When a neutral C interstitial in tetragonal LaC2 [I4/mmm] (24-atom cell) is calculated with DFT-r2SCAN, the largest displacement of a host atom is 0.540 Å.
We ran DFT (LDA) on the (001) surface plane of Ag2BaSe4Ti [I222, orthorhombic] (12.6 Å film) and found that its CBM depth below vacuum is 4.5 eV.
When the (110) surface plane of BrCl2Na3 [I4/mmm, tetragonal] (8.6 Å film) is calculated with PBE0@PBE, the computed energy band gap is 6.7 eV.
When the (001) surface plane of ordered Hf0.5Zr0.5O2 [P2_1/m, monoclinic] (7.1 Å film) is calculated with revPBE (remark: doubtful: it includes the strain energy of another functional's geometry), the surface formation energy is 1.1 J m-2.
When BiGaNiZn [P3m1, trigonal] is calculated with RPBE, the computed energy band gap is 0.0 eV.
When MnO4V [Pmn2_1, orthorhombic] is calculated with MACE-MPA-0 (machine-learned potential) (remark: without LO-TO splitting), the highest-frequency Γ mode without LO–TO splitting is 552 1/cm.
We ran DFT (LDA) on ordered In0.5Al1.5O3 [R3, rhombohedral] (remark: doubtful: it includes the strain energy of another functional's geometry) and found that its formation energy is -2.9 eV atom⁻¹.
We ran DFT-PBEsol on iron incorporated on the copper sublattice in S phase (Al2CuMg) (1 in 8) and found that its a is 3.945 Å, its lattice parameter b is 9.189 Å, its c-axis length is 7.119 Å, its ⟨d⟩ from the doped site to its 9 NNs is 2.517 Å and its relative variation of the volume per atom is -0.392 %.
When the neutral tantalum vacancy in fergusonite lutetium tantalate [C2/c, monoclinic] (24-atom cell, from the pure elements) is calculated with DFT-PBEsol (remark: doubtful: it includes the strain energy of another functional's geometry), the formation energy E_f is 17.2 eV.
We ran DFT-PBEsol on the (11-20) surface plane of AlCuNi [P3m1, trigonal] (5.3 Å film) and found that its average nearest-neighbor distance ⟨dNN⟩ is 2.375 Å, its film thickness t from the outermost nuclear positions is 4.261 Å and its minimum interatomic distance is 2.309 Å.
We ran PET-OMat-S (machine-learned potential) on CoGeNi3Si3 [Pm, monoclinic] and found that its θD from elastic constants is 459.6 K.
We ran DFT-PBEsol on the (11-20) surface of PtCoO2 [R-3m] (5.6 Å film) and found that its average nearest-neighbor distance ⟨dNN⟩ is 1.875 Å, its film thickness t from the outermost nuclear positions is 4.192 Å and its minimum interatomic distance is 1.836 Å.
We ran r2SCAN+rVV10 on the (11-20) surface plane of wurtzite magnesium oxide [P6_3mc, hexagonal] (9.9 Å film) and found that its CBM depth below vacuum is 2.3 eV. When MgO (rocksalt, Fm-3m) is measured, the electron affinity is 0.85 eV (300 K).
When neutral antisite indium on the platinum sublattice (12-fold site) in InPbPt5 [P4/mmm, tetragonal] (28-atom cell) is calculated with PW91, the N(E) within ~0.4 eV of EF is 0.408 states/eV per atom.
We ran DFT-PBEsol on HfNiSi2 [Pmn21] and found that its N(E) within ~0.2 eV of EF is 0.276 states/eV per atom.
We ran SCAN on GeHfRh [P-62m, hexagonal] (remark: doubtful: it includes the strain energy of another functional's geometry) and found that its formation energy is -1.0 eV atom⁻¹.